formula, system, theory, remark, result
(2×2) adatom and rest-atom reconstruction of bare Si(111), "C atom (bonded to 3 H and C) of intact adsorbed acetic acid, adsorbate coverage of 0.65 per nm²", r2SCAN on r2SCAN+rVV10 geometries, "the real surface's full reconstruction is left out; at best metastable, as a reacted form is lower; a bond of the surface opens", "Bader charge on C in the ground state 0.00 e; net Bader charge of the core-ionized carbon atom, core-hole charge included -1.13 e; ΔN_Bader of the adsorbate (core-hole state minus ground state, overestimates charge transfer) 0.25"
"(2×2)-O/Ru(0001) (0.25 ML, hcp hollow)", "C atom (bonded to H and 2 C, and to Ru of the surface; one of 2 alike) of intact adsorbed NiCp2, adsorbate coverage of 0.99 per nm²", r2SCAN on r2SCAN+rVV10 geometries, "partly dissociated, with a bond stretched by over 18%", "Bader charge on C in the ground state -0.18 e; net Bader charge of the core-ionized carbon atom, core-hole charge included -1.20 e; ΔN_Bader of the adsorbate (core-hole state minus ground state, overestimates charge transfer) 0.78"
"clean In2O3(111) (bixbyite, space group Ia-3)", "C atom (bonded to 3 H and Si; C-Si 1.86 Å) of intact adsorbed SiMe3(NMe2), adsorbate coverage of 0.56 per nm²", r2SCAN on r2SCAN+rVV10 geometries, -, "Bader charge on C in the ground state -0.83 e; net Bader charge of the core-ionized carbon atom, core-hole charge included -1.45 e; ΔN_Bader of the adsorbate (core-hole state minus ground state, overestimates charge transfer) 0.12"
fluorinated (-111) surface of monoclinic HfO2 with 18.3 F atoms per nm², "C atom (bonded to O and Co; C-O 1.18 Å, C-Co 1.67 Å) of intact adsorbed CoCp(CO)2, adsorbate coverage of 0.76 per nm²", r2SCAN on r2SCAN+rVV10 geometries, "the surface is metastable, as it has a lower form; a bond of the surface opens", Bader charge on C in the ground state 0.88 e
α-cristobalite SiO2(101) with 4.9 single silanols per nm², "C atom (in CH5GaN; bonded to 3 H and Ga) of the adsorbed product of the step O-GaMe2* + NH3 → O-GaMe(NH2)* + CH4 (earlier: GaMe3 binds at O-H and loses Me as CH4), coverage 0.61 per nm²", r2SCAN on r2SCAN+rVV10 geometries, the product may have lower forms, "Bader charge on C in the ground state -0.37 e; net Bader charge of the core-ionized carbon atom, core-hole charge included -1.21 e; ΔN_Bader of the adsorbate (core-hole state minus ground state, overestimates charge transfer) 0.14"